Computed values

- NbMoTe4, sheet: PBE average nearest-neighbor distance ⟨d_NN⟩ 2.776 Å, geometric thickness (center to center of the outermost atoms) 4.253 Å, cell parameter a 3.351 Å, unit-cell parameter b 6.566 Å, average nearest-neighbor distance at the 8-coordinate Nb site 2.865 Å
- LaCuOSe in P4/nmm, +3% biaxial strain in the (001) plane, other dimensions held: PBEsol average nearest-neighbor distance ⟨d_NN⟩ 2.453 Å, shortest Se nearest-neighbour distance 2.518 Å, longest Se bond length in the first coordination shell 2.518 Å